Simulation summary

When Au<sub>4</sub>Ag<sub>7</sub> (space group P-6m2) is calculated with r²SCAN, the DOS within ~0.4 eV of E<sub>F</sub> is 0.265 states/eV per atom.
When Sn<sub>2</sub>HgBi<sub>2</sub> (100) (space group P-1) (8.8 Å film) is calculated with HSE12, the theoretical electronic band gap is 0.00 eV.
We ran HSE on the neutral Ga<sub>Al</sub> defect (next to 1 N) in Ga<sub>2</sub>AlNP<sub>2</sub> (space group Cm) (36-atom cell) and found that its theoretical largest eigenvalue gap in the neighborhood of the Fermi level is 0.743 eV and its theoretical energy gap between occupied and unoccupied states is 0.743 eV.
We ran PET-MAD-S 1.6 (machine-learned potential) on MgRh<sub>4</sub>Zn<sub>3</sub> (11-20) (space group R-3m) (8.5 Å film) and found that its E<sub>surf</sub> is 1.79 J/m^2.
When trichromium dicarbide (110) (space group Cmcm) (10.7 Å film) is calculated with r²SCAN, the workfunction is 4.30 eV.
We ran r²SCAN on LaRhGe (001) (space group C2/m) (20.7 Å film) and found that its mean NN distance is 2.553 Å, its vertical distance between the film's topmost and bottommost nuclei is 18.80 Å and its minimum interatomic distance is 2.453 Å.
When the Cl<sub>Te</sub> defect (next to 3 As) in Ge<sub>2</sub>As<sub>2</sub>Te<sub>5</sub> (space group P-3m1) (5% Cl) is calculated with r2SCAN+rVV10, the lattice parameter along the a axis is 4.115 Å, the lattice constant c is 16.68 Å, the ⟨d⟩ from the doped site to its 3 NNs is 2.904 Å and the relative change in mean atomic volume is -1.136 %.
When P<sub>4</sub>N<sub>6</sub>O (010) (space group Pnnm) (10.3 Å film) is calculated with r²SCAN, the EA is 4.12 eV.
When the neutral V<sub>Ag</sub> defect in Sr<sub>2</sub>Ag<sub>2</sub>NiO<sub>2</sub>Se<sub>2</sub> (space group I4/mmm) (36-atom cell) is calculated with GGA-PBEsol (remark: doubtful), the total spin moment m<sub>s</sub> of the cell is 2.055 μ_B and the largest atomic spin magnetic moment is 0.434 μ_B.
We ran PET-OMat-S (machine-learned potential) on the neutral V<sub>Fe</sub> defect (site 2 of 4) in Fe<sub>5</sub>CoGe<sub>6</sub> (space group P2/m) (24-atom cell, from the pure elements) and found that its defect formation enthalpy ΔH<sub>f</sub> is 0.67 eV.
We ran HSE06+D3(BJ) on Sb<sub>2</sub>S<sub>2</sub>Te (space group R3m) and found that its theoretical direct band gap is 1.032 eV.
We ran GGA-PBEsol on Cs<sub>5</sub>Na<sub>3</sub>Te<sub>8</sub> (space group Cm) and found that its heat of formation is -0.77 eV per atom.
When Ru substituting for Fe in FeCoNi4 (space group P3m1) (25% Ru) is calculated with GGA-PBEsol, the DOS within ~0.4 eV of E<sub>F</sub> is 1.426 states/eV per atom, the near-E<sub>F</sub> spin polarization is -44.66 %, the total spin moment m<sub>s</sub> of the cell is 22.5 μ_B and the largest atomic spin magnetic moment is 2.159 μ_B.
When the neutral V<sub>Ag</sub> defect in WPd<sub>2</sub>Ag (space group P4/mmm) (32-atom cell, from the pure elements) is calculated with r2SCAN+SOC (remark: doubtful: it includes the strain energy of another functional's geometry), the defect formation enthalpy ΔH<sub>f</sub> is 1.20 eV.
We ran r²SCAN on the Au<sub>Ni</sub> defect in Ru<sub>2</sub>Ni (space group Cmcm) (1 in 12) and found that its substitution energy is 1.34 eV.
We ran mBEEF on a (100) film of Ca4Sb2N (about 10 Å thick (on the ordered crystal's own axes), with Ba for the outermost Ca) and found that its theoretical electronic band gap is 0.00 eV.
When Ta<sub>2</sub>Nb (100) (space group I4/mmm) (8.2 Å film) is calculated with GGA-PBEsol, the E<sub>surf</sub> is 2.71 J/m^2.
We ran DFT-LDA on Hg<sub>3</sub>ZrSe<sub>2</sub>Cl<sub>6</sub> (space group P2<sub>1</sub>/c) and found that its theoretical largest eigenvalue gap in the neighborhood of the Fermi level is 2.573 eV and its theoretical energy gap between occupied and unoccupied states is 2.573 eV.
When MgYZn (10-10) (space group P-62m) (6.4 Å film) is calculated with GGA-PBEsol, the E<sub>surf</sub> is 1.32 J/m^2.
When Zr<sub>2</sub>AlSi<sub>2</sub> (100) (space group Immm) (7.7 Å film) is calculated with HSE, the DOS within ~0.2 eV of E<sub>F</sub> is 0.395 states/eV per atom.
We ran HSE on a neutral Mg vacancy in MgSc2In (space group Fm-3m) (32-atom cell, from the pure elements) (remark: doubtful: it includes the strain energy of another functional's geometry) and found that its defect formation enthalpy ΔH<sub>f</sub> is 0.96 eV.
We ran MACE-MPA-0 (machine-learned potential) on Cu<sub>4</sub>Zn<sub>2</sub>SiGeS<sub>8</sub> (space group Amm2) and found that its volume is 18.8 A^3/atom.
We ran HSE on IrIn<sub>2</sub>BiO<sub>8</sub> (space group Cmmm) (remark: not the ground state) and found that its volume is 12.5 A^3/atom.
We ran HSE on IrPtTe<sub>6</sub> (11-20) (space group R-3) (13.1 Å film) and found that its DOS within ~0.2 eV of E<sub>F</sub> is 0.340 states/eV per atom.